Simulation summary

## PbHg3Se2Te2 (space group Cm)
PW91 results
mean electron mass: 0.14 electron masses

## ordered ZrGe0.5Si0.5O4 (space group I-4)
mBJ results
remark: doubtful
mean electron mass: 2.80 electron masses

## In4ScAl3N8 (space group Cm)
LDA results
mean electron mass: 0.17 electron masses

## CuPt-ordered Ga0.5Al0.5As
GLLB-SC results
mean electron mass: 0.08 electron masses